{"formula": "AuAl2", "sg": "Fm-3m", "case": "free-standing 1.07 nm diameter [110] nanowire, 21 atoms per repeat, as Al14Au7, 300 K, current along the wire", "xc": "r²SCAN", "remark": "not checked against measurements; partly reconstructed from the ideal cut", "ballistic conductance (Fermi level shifted by -0.2 eV) [G₀]": 6.44, "ballistic conductance (Fermi level shifted by -0.1 eV) [G₀]": 7.11, "ballistic conductance (Fermi level shifted by +0.1 eV) [G₀]": 6.69, "ballistic conductance (Fermi level shifted by +0.2 eV) [G₀]": 7.43}
{"formula": "cubic yttrium oxide", "sg": "Ia-3, no. 206", "case": "Si-F pair (Si_Y–F_O), charge state -2, C1 symmetry", "xc": "RPBE at r²SCAN's lattice", "remark": "the structure may be metastable in r2SCAN", "mean distance from Si to 2 O neighbours (for the defect's Si) [Å]": 1.792, "mean distance from F to 2 Y neighbours (for the defect's F) [Å]": 2.202}
{"formula": "non-crystalline InGaZnO₄ carrying 6.9 OH per nm² of surface", "case": "O atom (in Cl2HOTi; bonded to H and Ti, and to Ga of the surface) of the adsorbed product of the step O-TiCl3* + H2O → O-TiCl2(OH)* + HCl (earlier: TiCl4 binds at O-H and loses Cl as HCl), surface concentration Γ = 0.86 nm⁻²", "xc": "r²SCAN+rVV10", "remark": "one small patch, and a learned potential made the glass; the surface is metastable, as it has a lower form; the product may have lower forms", "bond length O-H [Å]": 0.96, "bond length O-Ti [Å]": 2.00, "bond length O-Ga (to the surface) [Å]": 1.92, "height above the adsorbate-free surface's top heavy atom [Å]": 0.7}
{"formula": "monoclinic hafnium oxide", "sg": "P2₁/c, no. 14", "case": "In-Al pair (In_Hf–Al_Hf), charge -1, spin 1/2, about C1 symmetry, nucleus: O with 1 Al at 1.87 Å and 1 Hf at 2.13 Å, with the most spin", "xc": "HSE06", "remark": "this charge is never the stable one", "isotropic ¹⁷O hyperfine coupling a [MHz]": -53.9, "axial ¹⁷O hyperfine coupling b (A∥ = a + 2b) [MHz]": -94.3, "quadrupole coupling eQVzz/h of ¹⁷O [MHz]": -10.4, "field-gradient asymmetry η": 0.59, "net spin on the atom (in its Voronoi cell) [electrons]": 0.599, "net s spin on the atom (in its PAW sphere) [electrons]": 0.011}
{"formula": "the second transition state in the aqueous cleavage of the Ga-N bond of Ga(NH2)2(NH3)-NHGa(NH2)2(NH3) (a cluster model of GaN) by H2O2 (keeping its O-O bond)", "case": "3 further explicit waters, etchant at 1 mol/L, a path on which the metal first binds the new group; at this point: Ga-N breaks", "xc": "B3LYP-D4/C-PCM", "Ga-N distance (bond to the leaving group) [Å]": 2.980, "magnitude of the imaginary frequency [cm-1]": 109}
{"formula": "Al(acac)Cl2 adsorbed on Al/Cu-terminated η2-CuAl(001) (axes b < c < a)", "case": "acac: acetylacetonate", "xc": "rev-vdW-DF2", "longest Al-O bond length within the adsorbate [Å]": 1.89, "longest C-O bond length within the adsorbate [Å]": 1.48, "longest Al-Cl bond length within the adsorbate [Å]": 2.61}
{"formula": "ruthenium", "sg": "P6₃/mmc, no. 194", "case": "off-center O on Ru's site", "xc": "PBEsol", "remark": "not checked against measurements", "formation energy relative to that of O's most stable site [eV]": 0.32}
{"formula": "GaAlAs2 (P-4m2) with Si on 3.12% of the As sites (6.8×10²⁰ cm⁻³)", "case": "ordered alloy, periodic array of neutral dopants, at the undoped r2SCAN lattice, no spin-orbit coupling", "xc": "LAK on r²SCAN geometries", "remark": "not checked against measurements", "dopant scattering potential for holes (rms matrix element times cell volume, between states 0.55 Å⁻¹ apart and 0.21 eV from the band edge) [eV Å³]": 10}
{"formula": "H-loss step CH₃N* → CH₂N* + H* on the ScSi(010) slab (Sc/Si-terminated, bulk cell edges c < a < b)", "xc": "optB88-vdW//rev-vdW-DF2", "remark": "not checked against measurements", "reaction energy (each species adsorbed separately) [eV]": -0.07}
{"formula": "rhombohedral indium monoselenide", "case": "Co interstitial defect (Coᵢ)", "xc": "r²SCAN+rVV10 with HSE06 band edges", "remark": "a lower state may be missing; a charge may not be stable", "highest stable charge [e]": 2}
{"formula": "wurtzite GaN", "sg": "P63mc", "case": "Be on Ga's site next to S on N's site, charge 0, atom: S with 1 Be at 2.14 Å and 3 Ga at 2.24 to 2.25 Å, part of the defect", "xc": "r²SCAN", "Bader charge of S (ground state) [e]": -1.10}
{"formula": "rutile GeO2", "sg": "P42/mnm", "case": "Tc on Ge's site, charge +2, spin 1/2, about D2h symmetry, nucleus: O with 3 Ge at 1.87 to 1.92 Å, 4.4 Å from the atom with the most spin, mean of 8 alike", "xc": "r²SCAN on HSE06 geometries", "quadrupole coupling eQVzz/h of ¹⁷O [MHz]": 7.71, "net spin on the atom (in its Voronoi cell) [electrons]": 0.002}